DFT results

Co₃Cr₂Ni₃S₈ [F222, orthorhombic]
functional: DFT (r2SCAN)
remark: doubtful
mean distance from Co to its 4 nearest neighbours: 2.244 Å

Co₃NiSi₄Yb₂ [C222, orthorhombic]
functional: DFT (PBEsol)
mean distance from Co to its 4 nearest neighbours: 2.244 Å

Co₃NiSi₄Ti₄ [Pm, monoclinic]
functional: DFT (r2SCAN)
mean distance from Co to its 4 nearest neighbours: 2.288 Å
mean distance from Ni to its 4 nearest neighbours: 2.308 Å